According to DFT (r2SCAN), AgBaP in P6_3/mmc, No. 194 has a r2SCAN electronic dielectric constant of 10.77.

At the DFT (r2SCAN) level, CuPSe4 in C2/c, No. 15 shows a r2SCAN electronic dielectric constant of 7.35.

At the DFT (r2SCAN) level, AuLi3Na2S3 in C2/m, No. 12 shows a r2SCAN electronic dielectric constant of 4.19.

At the DFT (r2SCAN) level, Cl6Cs3In in P2_1/c, No. 14 shows a r2SCAN electronic dielectric constant of 2.58.

At the DFT (r2SCAN) level, Cl4O2OsRb2 in I4/mmm, No. 139 shows a r2SCAN electronic dielectric constant of 2.91.

At the DFT (r2SCAN) level, BrIOTa in C2/m, No. 12 shows a r2SCAN electronic dielectric constant of 5.99.

According to DFT (r2SCAN), F3H3O3Y2 in P-6, No. 174 has a r2SCAN electronic dielectric constant of 2.76.

According to DFT (r2SCAN), AlCuN3P in C222_1, No. 20 has a r2SCAN electronic dielectric constant of 5.42.

According to DFT (r2SCAN), GaNaTe2 in I-42d, No. 122 has a r2SCAN electronic dielectric constant of 6.04.

According to DFT (r2SCAN), BBe2FO3 in R32, No. 155 has a r2SCAN electronic dielectric constant of 2.21.

According to DFT (r2SCAN), AlPO4·H2O in P1 has a r2SCAN electronic dielectric constant of 2.28.

At the DFT (r2SCAN) level, InPaO4 in C2/c shows a r2SCAN electronic dielectric constant of 5.18.

At the DFT (r2SCAN) level, Li3CuI4 in P-43m shows a r2SCAN electronic dielectric constant of 3.52.

According to DFT (r2SCAN), BaSb2O6 in P-31m has a r2SCAN electronic dielectric constant of 3.24.

At the DFT (r2SCAN) level, TaOI2 in C2/m shows a r2SCAN electronic dielectric constant of 6.30.

According to DFT (r2SCAN), Hf2LuO8Ta in P1, No. 1 has a r2SCAN electronic dielectric constant of 4.62.

According to DFT (r2SCAN), AuI3Rb in I4/mmm, No. 139 has a r2SCAN electronic dielectric constant of 12.69.

At the DFT (r2SCAN) level, Cu4S4Ti in I-42m, No. 121 shows a r2SCAN electronic dielectric constant of 9.27.

At the DFT (r2SCAN) level, F6Rb2Zr in P-3m1, No. 164 shows a r2SCAN electronic dielectric constant of 2.15.

According to DFT (r2SCAN), P3Rb2 in Fmmm, No. 69 has a r2SCAN electronic dielectric constant of 4.35.

According to DFT (r2SCAN), LuO4Rb in I-42d, No. 122 has a r2SCAN electronic dielectric constant of 2.80.

At the DFT (r2SCAN) level, Cl5CsSn2 in I4/mcm, No. 140 shows a r2SCAN electronic dielectric constant of 3.78.

According to DFT (r2SCAN), K4O5Te in I4, No. 79 has a r2SCAN electronic dielectric constant of 2.75.

At the DFT (r2SCAN) level, SrCdPF in P4/nmm shows a r2SCAN electronic dielectric constant of 6.51.

According to DFT (r2SCAN), H2MgO8S2 in P2_1/c, No. 14 has a r2SCAN electronic dielectric constant of 2.29.

According to DFT (r2SCAN), Br2InSe2Y in Pmm2, No. 25 has a r2SCAN electronic dielectric constant of 5.62.

According to DFT (r2SCAN), F6RbTa in P4_2/mcm, No. 132 has a r2SCAN electronic dielectric constant of 1.97.

At the DFT (r2SCAN) level, B2HfO6Sr in R-3, No. 148 shows a r2SCAN electronic dielectric constant of 3.13.

At the DFT (r2SCAN) level, Br2Cl2GaNa in Cmcm, No. 63 shows a r2SCAN electronic dielectric constant of 2.83.

At the DFT (r2SCAN) level, AuCsO2 in I-42d, No. 122 shows a r2SCAN electronic dielectric constant of 3.16.

According to DFT (r2SCAN), CaIn2S4 in R-3m, No. 166 has a r2SCAN electronic dielectric constant of 5.25.

According to DFT (r2SCAN), BiFO3Th in P4/nmm, No. 129 has a r2SCAN electronic dielectric constant of 4.66.